{"formula": "gold indium tin antimonide Au4In2SnSb", "sg": "I4/mmm", "xc": "HSE12", "N(E) within ~0.4 eV of EF [states/eV per atom]": 0.337}
{"formula": "zirconium titanium selenide ZrTiSe4", "sg": "P2/m", "case": "substitutional tin on the selenium site (next to 1 Ti and 2 Zr), 1 in 16", "xc": "DFT-LDA", "N(E) within ~0.4 eV of EF [states/eV per atom]": 0.545}
{"formula": "intermetallic Y4CuSn8", "sg": "Pmm2", "case": "substitutional scandium on the yttrium site (site 3 of 4), 1 in 8", "xc": "r2SCAN meta-GGA", "N(E) within ~0.4 eV of EF [states/eV per atom]": 0.345}
{"formula": "intermetallic Ca2Ga5Al3", "sg": "P-4m2", "case": "neutral aluminum on the gallium site (site 3 of 4), 30-atom cell", "xc": "SOGGA", "N(E) within ~0.4 eV of EF [states/eV per atom]": 0.275}
{"formula": "Pd8AuSn2", "sg": "P-1", "xc": "r2SCAN meta-GGA", "N(E) within ~0.4 eV of EF [states/eV per atom]": 0.435}
{"formula": "intermetallic Pt5Ni3", "sg": "P4/mmm", "case": "substitutional zinc on the nickel site (site 1 of 2), 16.7% Zn", "xc": "LDA (VWN)", "N(E) within ~0.4 eV of EF [states/eV per atom]": 1.399, "spin polarisation in the vicinity of the Fermi level [%]": -17.64, "highest spin moment of any atom [Bohr magnetons]": 0.586}
{"formula": "intermetallic Pd2AgSn4", "sg": "C2/m", "xc": "BLYP", "N(E) within ~0.4 eV of EF [states/eV per atom]": 0.381}
{"formula": "PdPt7Ge3Si5", "sg": "Pm", "case": "neutral platinum monovacancy (next to 1 Ge, 4 Pt and 5 Si), 32-atom cell", "xc": "r2SCAN meta-GGA", "N(E) within ~0.4 eV of EF [states/eV per atom]": 0.252}
{"formula": "ZrTi2PdO", "sg": "I4/mcm", "xc": "HISS", "N(E) within ~0.4 eV of EF [states/eV per atom]": 0.532}
{"formula": "Ba2YPdO6", "sg": "Fm-3m", "case": "Zr substituting for Y, 1 in 4", "xc": "r2SCAN+SOC", "N(E) within ~0.4 eV of EF [states/eV per atom]": 0.647}
{"formula": "hafnium rhodium arsenide HfRhAs", "sg": "Pnma", "case": "neutral arsenic monovacancy, 24-atom cell", "xc": "mBEEF", "N(E) within ~0.4 eV of EF [states/eV per atom]": 0.382}
{"formula": "intermetallic BaPt2CuGa4", "sg": "R-3m", "xc": "r2SCAN meta-GGA", "N(E) within ~0.4 eV of EF [states/eV per atom]": 0.394}
{"formula": "intermetallic Yb3Pt4", "sg": "R-3", "xc": "MN12-SX", "N(E) within ~0.4 eV of EF [states/eV per atom]": 0.319}
{"formula": "intermetallic Y5Sn3", "sg": "I4/mcm", "xc": "DFT-LDA", "N(E) within ~0.4 eV of EF [states/eV per atom]": 1.060}
{"formula": "intermetallic Sc3Pd2Al3Ga", "sg": "P-6", "xc": "r2SCAN meta-GGA", "N(E) within ~0.4 eV of EF [states/eV per atom]": 0.547}
{"formula": "nickel zinc antimonide Ni12ZnSb3", "sg": "P4/mmm", "case": "substitutional silver on the nickel site (site 3 of 5), 4.17% Ag", "xc": "DFT-LDA", "N(E) within ~0.4 eV of EF [states/eV per atom]": 0.791}